Formula; Space group; Method; Remark; Calculated bandgap [eV]
InAl3Sb4; P-43m; r2SCAN+rVV10; -; 1.2
rhombohedral B4 In3 Nd1 O12; R32; r2SCAN; 4f levels left out; 4.1
monoclinic S3 Se3 Zr2; Pm; DD-r2SCANH with spin-orbit coupling; -; 1.5
monoclinic Ca1 Sc2 Te4; C2/m; HSE06; -; 1.2